Calculated properties

HSE06 hybrid DFT run on barium zinc oxide in R-3m, #166, at a pressure of 3 GPa finished: calculated electronic band gap = 3.90 eV